Calculated properties

[B2GP-PLYP-D3(BJ)//ωB97X-D3(BJ)] the gas-phase ion-pair formation e⁻ + HfF2(OH)2 → HfF(OH)2⁺ + F⁻ + e⁻ (remark: not checked against measurements): reaction threshold energy from thermochemistry at 0 K = 10.48 eV
[PBE0-D3(BJ)//ωB97X-D3(BJ)] gas-phase dissociative electron attachment e⁻ + IrCp(CO)(PF3) → Ir(CO)(PF3) + Cp⁻ (remark: not checked against measurements): reaction threshold energy from thermochemistry at 0 K = 2.59 eV
[r²SCAN-D4//ωB97X-D3(BJ)] gas-phase dissociative ionization e⁻ + Zr(SiMe3)Cl3 → Zr(SiMe3)Cl2⁺ (rearranged) + Cl + 2 e⁻ (remark: not checked against measurements): reaction threshold energy from thermochemistry at 0 K = 11.40 eV
[PBE0-D3(BJ)//ωB97X-D3(BJ)] gas-phase ion-pair formation e⁻ + SiH(OEt)2 → Si(OEt)2⁺ + H⁻ + e⁻ (remark: not checked against measurements): reaction threshold energy from thermochemistry at 0 K = 9.35 eV
[CCSD(T)//ωB97X-D3(BJ)] dissociative ionization of gaseous Ru(CO) by electron impact yielding Ru⁺ + CO + 2 e⁻ (remark: not checked against measurements; a large triples correction; an atom's spin-orbit lowering may be too small): reaction threshold energy from thermochemistry at 0 K = 9.14 eV
[CCSD(T)//ωB97X-D3(BJ)] gas-phase electron-impact dissociative ionization RuH2F2 + e⁻ → H⁺ + RuHF2 + 2e⁻ (remark: not checked against measurements): reaction threshold energy from thermochemistry at 0 K = 16.01 eV
[r²SCAN-D4//ωB97X-D3(BJ)] gas-phase dissociative ionization e⁻ + tBuI → CH3CICH3 + CH3⁺ + 2 e⁻, parent molecule: tert-butyl iodide: reaction threshold energy from thermochemistry at 0 K = 13.43 eV
[B2GP-PLYP-D3(BJ)//ωB97X-D3(BJ)] the gas-phase dissociative electron attachment e⁻ + FeBr2 → FeBr + Br⁻ (remark: not checked against measurements; a ground state's spin is unsure): reaction threshold energy from thermochemistry at 0 K = 0.79 eV
[B2GP-PLYP-D3(BJ)//ωB97X-D3(BJ)] gas-phase dissociative electron attachment e⁻ + GeH3(NMe2) → GeH3⁻ + NMe2 (remark: not checked against measurements): reaction threshold energy from thermochemistry at 0 K = 1.54 eV
[r²SCAN-D4//ωB97X-D3(BJ)] the gas-phase dissociative ionization e⁻ + SiCpH → SiH⁺ + Cp + 2 e⁻ (remark: not checked against measurements): reaction threshold energy from thermochemistry at 0 K = 11.22 eV
[B2GP-PLYP-D3(BJ)//ωB97X-D3(BJ)] gas-phase electron-impact dissociative ionization Ni(O)H + e⁻ → O⁺ + NiH + 2e⁻ (remark: not checked against measurements; a ground state's spin is unsure; spin-contaminated): reaction threshold energy from thermochemistry at 0 K = 16.77 eV
[r²SCAN-D4//ωB97X-D3(BJ)] gas-phase dissociative ionization e⁻ + GaMe3(OH2) → GaMe3⁺ + H2O + 2 e⁻ (remark: not checked against measurements): reaction threshold energy from thermochemistry at 0 K = 8.76 eV
[PBE0-D3(BJ)//ωB97X-D3(BJ)] the gas-phase dissociative ionization e⁻ + TMDSO → (CH3)2SiHOSiH(CH2)CH3 + H⁺ + 2 e⁻, parent molecule: 1,1,3,3-tetramethyldisiloxane (remark: not checked against measurements): reaction threshold energy from thermochemistry at 0 K = 17.82 eV
[ωB97M-V//ωB97X-D3(BJ)] the gas-phase dissociative ionization e⁻ + ZnMe(iPr) → ZnMe + iPr⁺ + 2 e⁻ (remark: not checked against measurements; unsure, as CCSD(T) disagrees): reaction threshold energy from thermochemistry at 0 K = 9.89 eV
[PBE0-D3(BJ)//ωB97X-D3(BJ)] e + SiH2(NCO) → H + SiH(NCO)+ + 2e (dissociative ionization, gas phase) (remark: not checked against measurements): reaction threshold energy from thermochemistry at 0 K = 11.28 eV
[PBE0-D3(BJ)//ωB97X-D3(BJ)] gas-phase ion-pair formation e⁻ + In(NMe2) → In⁺ + NMe2⁻ + e⁻ (remark: not checked against measurements): reaction threshold energy from thermochemistry at 0 K = 7.78 eV
[CCSD(T)//ωB97X-D3(BJ)] the gas-phase dissociative electron attachment e⁻ + TeO(OH) → Te(OH) + O⁻ (remark: not checked against measurements): reaction threshold energy from thermochemistry at 0 K = 2.46 eV
[CCSD(T)//ωB97X-D3(BJ)] the gas-phase dissociative electron attachment e⁻ + SnCl2I2 → SnClI2 + Cl⁻ (remark: not checked against measurements): reaction threshold energy from thermochemistry at 0 K = -0.07 eV
[PBE0-D3(BJ)//ωB97X-D3(BJ)] the gas-phase dissociative ionization e⁻ + TiCpMe → TiMe⁺ + Cp + 2 e⁻ (remark: not checked against measurements): reaction threshold energy from thermochemistry at 0 K = 10.65 eV
[PBE0-D3(BJ)//ωB97X-D3(BJ)] gas-phase dissociative ionization e⁻ + Cr(acac) → Cr⁺ + acac + 2 e⁻, acac: acetylacetonato (remark: not checked against measurements): reaction threshold energy from thermochemistry at 0 K = 10.37 eV
[PBE0-D3(BJ)//ωB97X-D3(BJ)] gas-phase dissociative ionization e⁻ + Ru(CO)4(thf) → Ru(CO)4⁺ + THF + 2 e⁻, thf: tetrahydrofuran (remark: not checked against measurements): reaction threshold energy from thermochemistry at 0 K = 8.07 eV
[B2GP-PLYP-D3(BJ)//ωB97X-D3(BJ)] the gas-phase dissociative electron attachment e⁻ + TaCl4(OPh) → TaCl4⁻ + OPh (remark: not checked against measurements; a ground state's spin is unsure; spin-contaminated): reaction threshold energy from thermochemistry at 0 K = 1.94 eV
[ωB97M-V//ωB97X-D3(BJ)] CI2 + F⁻ channel of DEA to gaseous CFI2 (remark: not checked against measurements): reaction threshold energy from thermochemistry at 0 K = 1.04 eV
[ωB97M-V//ωB97X-D3(BJ)] gas-phase dissociative electron attachment e⁻ + CMe2 → CMe + CH3⁻ (remark: not checked against measurements; a ground state's spin is unsure): reaction threshold energy from thermochemistry at 0 K = 3.52 eV